Simulation summary

[DFT (r2SCAN)] Ir3 Ni1 (Pmmm, #47), Ni_Ir (q = 0) (next to 10 Ir and 2 Ni), 32-atom cell: density of states within about 0.4 eV of the Fermi energy = 1.166 states/eV per atom
[vdW-DF-C09] In6 O8 Ta1 V1 (Pmm2, #25): calculated bandgap energy = 1.15 eV
[DFT (r2SCAN)] Ag6 O8 S1 Si1 (I4₁/amd, #141), Cd_Ag (4-fold site), 1 in 12: unit-cell parameter a = 6.894 Å, unit-cell edge length c = 18.35 Å, average bond length at the dopant site (4 nearest neighbors) = 2.389 Å, change in cell volume per atom = 0.483 %
[r2SCAN+D3(BJ)-ATM] Pt1 Si2 Y3 Zn3(101̄0) (P6̄2m, #189), 17.6 Å film: surface energy γ = 1.63 J/m2
[DFT (r2SCAN)] Ca2 Ge1 Sn1 Te4 (P2/m, #10), Te_Ge (q = 0), 32-atom cell: calculated largest gap near EF = 0.541 eV, calculated energy of the lowest unoccupied state relative to the highest occupied state = 0.541 eV
[DFT (r2SCAN)] Al3 Cu1 Ti2(101̄0) (P6₃/mmc, #194), 4.4 Å film: density of states within about 0.2 eV of the Fermi energy = 0.798 states/eV per atom, spin polarization near the Fermi level = 0.28 %, largest local magnetic moment (spin contribution) = 0.866 Bohr magnetons
[HISS+SOC] Mo2SSe3, Te substituting for Se (site 2 of 3) in a sheet, 1 in 18: calculated largest gap near EF = 1.970 eV, calculated energy of the lowest unoccupied state relative to the highest occupied state = 1.970 eV
[DFT (r2SCAN)] L12 TiAl₃, Pb_Ti, 1 in 8: substitution energy E_sub = 4.23 eV